At the TASK level, D022 TaPd3 [I4/mmm] (remark: not checked against measurements) shows a resistivity–mean free path product for transport along a, constant-λ approximation of 13.6 ×10⁻¹⁶ Ω m², a (ρ₀λ)_c, constant mean free path of 18.6 ×10⁻¹⁶ Ω m² and a ρλ averaged over directions at constant λ of 14.9 ×10⁻¹⁶ Ω m².